SrAl2Te4 (Cccm), point defect Vac(Al)⁰, 28-atom cell by DFT (r2SCAN) (remark: doubtful) => M_tot per cell 0.111 Bohr magnetons, largest local spin magnetic moment μ_spin 0.033 Bohr magnetons
Ge2Bi2S2Te3 (R3m), point defect P(S) (next to 3 Bi), 1 in 8 by N12 (remark: doubtful) => M_tot per cell 0.005 Bohr magnetons, largest local spin magnetic moment μ_spin 0.001 Bohr magnetons
Zn4S3Se (R3m), point defect Cu(Zn) (site 3 of 4), 1 in 16 by vdW-DF2 (remark: doubtful) => M_tot per cell 0.480 Bohr magnetons, largest local spin magnetic moment μ_spin 0.157 Bohr magnetons
Tl3CoCl5 (I4/mcm), point defect Rb(Tl) (8-fold site), 1 in 12 by DFT (LDA) => M_tot per cell 12 Bohr magnetons, largest local spin magnetic moment μ_spin 2.380 Bohr magnetons
CaMnCl6 (C2), point defect Vac(Cl)⁰ (site 2 of 3), 32-atom cell by r2SCAN+rVV10 => M_tot per cell 13 Bohr magnetons, largest local spin magnetic moment μ_spin 3.662 Bohr magnetons
RbK2TeH (P4/mmm), point defect Bi(Te), 1 in 8 by r2SCAN+D3(BJ) => M_tot per cell 1 Bohr magnetons, largest local spin magnetic moment μ_spin 0.648 Bohr magnetons
Ge3N4 (germanium nitride) (I41/amd), point defect Nb(Ge) (4-fold site), 1 in 12 by DFT (LDA) (remark: doubtful) => M_tot per cell 0.000 Bohr magnetons, largest local spin magnetic moment μ_spin 0.000 Bohr magnetons
melilite-type Ba2CoSi2O7, point defect Cu(Co), 1 in 4 by DFT (r2SCAN) => M_tot per cell 10 Bohr magnetons, largest local spin magnetic moment μ_spin 2.576 Bohr magnetons
CoGaB2O6 (R-3), neutral O vacancy, 40-atom cell by PBEsol+SOC => M_tot per cell 13.93 Bohr magnetons, largest local spin magnetic moment μ_spin 2.817 Bohr magnetons, maximum absolute m_orb over all atomic sites 0.291 Bohr magnetons
Ga3Al5As8 (Cm), point defect Vac(As)⁰ (site 6 of 6), 32-atom cell by r2SCAN+rVV10 => M_tot per cell 0.926 Bohr magnetons, largest local spin magnetic moment μ_spin 0.076 Bohr magnetons
Li2Ba2SbBi (P-6m2), Ni substituting for Li (next to 3 Bi), 1 in 8 by PBEsol+SOC (remark: doubtful: the moment doesn't fit the electron count, so bands are partly filled on this k-mesh) => M_tot per cell 0.649 Bohr magnetons, largest local spin magnetic moment μ_spin 0.377 Bohr magnetons, maximum absolute m_orb over all atomic sites 0.054 Bohr magnetons
wurtz-kesterite Li2CoSnS4, point defect Zn(Li) (site 2 of 2), 1 in 8 by DFT-PBEsol => M_tot per cell 11 Bohr magnetons, largest local spin magnetic moment μ_spin 2.038 Bohr magnetons
pyrochlore calcium pyroniobate, point defect Si(O) (next to 4 Ca), 1 in 28 by TASK (remark: doubtful: the moment doesn't fit the electron count, so bands are partly filled on this k-mesh) => M_tot per cell 2.222 Bohr magnetons, largest local spin magnetic moment μ_spin 0.712 Bohr magnetons
SrO2 (Cmcm), Rb substituting for Sr, 1 in 12 by DFT (r2SCAN) => M_tot per cell 1 Bohr magnetons, largest local spin magnetic moment μ_spin 0.228 Bohr magnetons
Sr2SbSnP (P-1), point defect Cd(Sb), 1 in 6 by DFT-PBEsol (remark: doubtful) => M_tot per cell 0.330 Bohr magnetons
In2S3 (I41/amd), Hg substituting for In (site 2 of 3), 1 in 16 by hybrid DFT (HSE06) (remark: doubtful) => M_tot per cell 1 Bohr magnetons
CdCoC2O6 (R-3), point defect C(Cd)⁰, 40-atom cell by DFT (r2SCAN) => M_tot per cell 12 Bohr magnetons, largest local spin magnetic moment μ_spin 2.648 Bohr magnetons
LiRuBi2O6 (P21/c), point defect Vac(Li)⁰, 40-atom cell by DFT (r2SCAN) (remark: not the ground state) => M_tot per cell 11 Bohr magnetons, largest local spin magnetic moment μ_spin 1.621 Bohr magnetons
Rb2N3I (P4/mbm), Ge substituting for N (5-fold site), 1 in 12 by TASK => M_tot per cell 1 Bohr magnetons, largest local spin magnetic moment μ_spin 0.313 Bohr magnetons
In5Ga2P4As3 (Cm), point defect Vac(As)⁰ (site 3 of 3), 42-atom cell by mBEEF (remark: doubtful: the moment doesn't fit the electron count, so bands are partly filled on this k-mesh) => M_tot per cell 0.873 Bohr magnetons, largest local spin magnetic moment μ_spin 0.110 Bohr magnetons
LuSi2NbO8 (I-4), point defect Vac(Lu)⁰, 60-atom cell by DFT-PBEsol => M_tot per cell 3 Bohr magnetons, largest local spin magnetic moment μ_spin 0.182 Bohr magnetons
vacancy-ordered double perovskite potassium hexachlorotitanate, point defect Sr(K), 1 in 8 by DFT (LDA) => M_tot per cell 1 Bohr magnetons, largest local spin magnetic moment μ_spin 0.231 Bohr magnetons
B-Ta2O5 (C2/c), Ce substituting for Ta, 1 in 12 by DFT (r2SCAN) (remark: doubtful) => M_tot per cell 1 Bohr magnetons
YScO3 (yttrium scandate) (R3), point defect Pb(Sc) (site 2 of 2), 1 in 8 by DFT-PBEsol => M_tot per cell 1 Bohr magnetons, largest local spin magnetic moment μ_spin 0.168 Bohr magnetons
chalcopyrite CdGeAs2 (I-42d), Cr substituting for Ge, 12.5% Cr by DFT-PBEsol => M_tot per cell 2 Bohr magnetons, largest local spin magnetic moment μ_spin 2.191 Bohr magnetons
In8P5As3 (P3m1), point defect Vac(In)⁰ (site 6 of 8), 48-atom cell by MGGAC (remark: doubtful: the moment doesn't fit the electron count, so bands are partly filled on this k-mesh) => M_tot per cell 2.329 Bohr magnetons, largest local spin magnetic moment μ_spin 0.260 Bohr magnetons
K2PdF4 (P4/mmm), neutral K vacancy, 28-atom cell by r2SCAN+D3(BJ) => M_tot per cell 1 Bohr magnetons, largest local spin magnetic moment μ_spin 0.201 Bohr magnetons
Tl3BS3 (P21/m), Co substituting for B, 1 in 4 by r2SCAN+rVV10 => M_tot per cell 4 Bohr magnetons, largest local spin magnetic moment μ_spin 2.454 Bohr magnetons
FePd2O6, neutral Fe vacancy in a sheet, 36-atom cell by PBEsol+SOC => M_tot per cell 9.988 Bohr magnetons, largest local spin magnetic moment μ_spin 2.048 Bohr magnetons, maximum absolute m_orb over all atomic sites 0.039 Bohr magnetons
InAl7N8 (Cm), neutral N interstitial, 32-atom cell by r2SCAN+D3(BJ)-ATM => M_tot per cell 1 Bohr magnetons, largest local spin magnetic moment μ_spin 0.398 Bohr magnetons
TiSn3S6Se2 (P3m1), point defect Sb(Sn) (site 3 of 3), 1 in 12 by HSE06+D3(BJ) (remark: doubtful) => M_tot per cell 0.457 Bohr magnetons, largest local spin magnetic moment μ_spin 0.100 Bohr magnetons
SiO2 (P212121), Mg substituting for Si (site 2 of 2), 1 in 16 by DFT-PBEsol => M_tot per cell 2 Bohr magnetons, largest local spin magnetic moment μ_spin 0.307 Bohr magnetons